We ran the learned potential PET-MAD, at its own relaxed structure and not DFT's on La2Te3 (space group Pnma) and found that its V_0 (MLIP-relaxed structure) is 35.06 Å^3/atom, its ML-potential energy of formation for structures optimised with the same potential is -1.904 eV atom⁻¹ and its machine-learned force field energy above the hull of competing phases at MLFF-optimised geometries is -35 meV per atom. Experiment gives La2Te3 (I-43d) a formation enthalpy of -724 kJ/mol (298 K).
When Ga7Ta5O10 (space group Cmmm) is calculated with the learned potential PET-MAD, at its own relaxed structure and not DFT's, the V_0 (MLIP-relaxed structure) is 16.32 Å^3/atom, the ML-potential energy of formation for structures optimised with the same potential is -1.862 eV atom⁻¹ and the machine-learned force field energy above the hull of competing phases at MLFF-optimised geometries is 149 meV per atom.
We ran the learned potential PET-OMATPES, at its own relaxed structure and not DFT's on EuHfSb (space group I4/mmm) and found that its V_0 (MLIP-relaxed structure) is 27.27 Å^3/atom, its ML-potential energy of formation for structures optimised with the same potential is -0.786 eV atom⁻¹ and its machine-learned force field energy above the hull of competing phases at MLFF-optimised geometries is 134 meV per atom.
When La2N2S2Si (space group P-1) is calculated with the learned potential PET-MAD, at its own relaxed structure and not DFT's, the V_0 (MLIP-relaxed structure) is 21.22 Å^3/atom, the ML-potential energy of formation for structures optimised with the same potential is -1.901 eV atom⁻¹ and the machine-learned force field energy above the hull of competing phases at MLFF-optimised geometries is 106 meV per atom.
When AuIrO4 (space group P2/m) is calculated with the learned potential PET-MAD, at its own relaxed structure and not DFT's, the V_0 (MLIP-relaxed structure) is 12.88 Å^3/atom, the ML-potential energy of formation for structures optimised with the same potential is -0.421 eV atom⁻¹ and the machine-learned force field energy above the hull of competing phases at MLFF-optimised geometries is 111 meV per atom.
When InMo2O6 (space group C2/m) is calculated with the learned potential PET-MAD, at its own relaxed structure and not DFT's, the V_0 (MLIP-relaxed structure) is 11.66 Å^3/atom, the ML-potential energy of formation for structures optimised with the same potential is -2.045 eV atom⁻¹ and the machine-learned force field energy above the hull of competing phases at MLFF-optimised geometries is -6 meV per atom.
We ran the learned potential PET-OMATPES, at its own relaxed structure and not DFT's on Ge2Ni3 (space group P-6m2) and found that its V_0 (MLIP-relaxed structure) is 12.74 Å^3/atom, its ML-potential energy of formation for structures optimised with the same potential is -0.226 eV atom⁻¹ and its machine-learned force field energy above the hull of competing phases at MLFF-optimised geometries is 42 meV per atom.
When V6Mo8Co6Si7 (space group P-1) is calculated with the learned potential PET-OMATPES, at its own relaxed structure and not DFT's, the V_0 (MLIP-relaxed structure) is 12.59 Å^3/atom, the ML-potential energy of formation for structures optimised with the same potential is -0.389 eV atom⁻¹ and the machine-learned force field energy above the hull of competing phases at MLFF-optimised geometries is 67 meV per atom.